Compound  Space group  System  Functional  Remark  net magnetic moment μ [μB/atom]  measured
RhCo  P-6m2  +3% biaxial strain in the (0001) plane, other dimensions held  LDA  -  1.27  -
Li3FeN2  Ibam  at 12 GPa  RPBE  -  0.15  -
CoFe2Ni  P4/mmm, tetragonal  -2.25% biaxial strain in the (001) plane  GGA-PBE  -  1.99  -
FeCoO2  P2/m  -1.5% biaxial strain in the (100) plane  GGA-PBEsol  -  0.00  -
PtNi3  C2/m  -0.5% uniaxial strain along [001]  GGA-PBE  -  0.60  unstrained Ni0.75Pt0.25 (alloy): saturation moment per atom = 0.44 μB
Eu2HgAl  Fm-3m  -  LDA  -  3.61  -
CaO6Ru2Sr  P4/mmm, tetragonal  at 12 GPa  GGA-PBE  doubtful  0.34  -
MnSbSn  Fddd, orthorhombic  -  GGA-PBE  -  0.89  -
Li2Fe2PAs  P4mm  spins alternating (001) planes  GGA-PBEsol  -  0.00  -
NbO6Pb2Ru  P4/mmm, tetragonal  -  GGA-PBE  -  0.11  -
O6V3Zn  Cmmm, orthorhombic  -  r²SCAN  -  0.42  -
Co8MoTaTi2  P3m1, trigonal  -  GGA-PBE  -  0.41  -
PtReTe4  P2/m, monoclinic  -  GGA-PBEsol  -  0.10  -
Cu2GaSe4V  I-4, tetragonal  on the lattice of Cu2GaAlSe4  HSEsol  -  0.25  -
Fe3PdNi2  C2/m  -2% biaxial strain in the (001) plane  GGA-PBEsol  -  1.56  -
GeMn3  Pm-3m, cubic  -  PW91  doubtful  1.27  GeMn3 (D0_22, I4/mmm): saturation moment per atom = 0.23 μB (298 K, composition Mn3.4Ge)